Calculated properties

We ran HSE06 ΔSCF on r2SCAN+rVV10 geometries on a Ga atom (bonded to 3 C, and to N of the surface) of intact adsorbed GaMe3 on β-Si3N4 (10-10) facet functionalized with NH2 at 4.5/nm² and NH at 4.5/nm² (adsorbed at an areal density of 0.76/nm²) (remark: its lab check passed, but had no case like this; its calibration, in a metal, may not carry over) and found that its Ga 2p3/2 core ionization energy (relative to the vacuum level of the surface with no adsorbate, calibrated using one experimental peak) is 1120.41 eV. We ran HSE06 ΔSCF on r2SCAN+rVV10 geometries on a surface Ga atom (bonded to 5 O; 1.7 Å below the adsorbate-free surface's top heavy atom) beside reacted ZnEt2 (split into C2H5Zn (on Ga and O) and C2H5 (on Ga)) on clean β-Ga2O3(010) surface (adsorbed at an areal density of 0.73/nm²) (remark: its lab check passed, but had no case like this; the surface is metastable, as it has a lower form; its calibration, in a metal, may not carry over; other products may be lower) and found that its Ga 2p3/2 core ionization energy (relative to the vacuum level of the surface with no adsorbate, calibrated using one experimental peak) is 1123.67 eV. When a surface Ga atom (bonded to 3 As, and to O of the adsorbate; 2.6 Å below the adsorbate-free surface's top heavy atom) beside intact adsorbed O2 on bare (110) face of In0.5Ga0.5As (adsorbed at an areal density of 0.69/nm²) is calculated with HSE06 ΔSCF on r2SCAN+rVV10 geometries (remark: its lab check passed, but had no case like this; the alloy is an ordered stand-in; its calibration, in a metal, may not carry over; a bond of the surface opens), the Ga 2p3/2 core ionization energy (relative to the vacuum level of the surface with no adsorbate, calibrated using one experimental peak) is 1121.94 eV.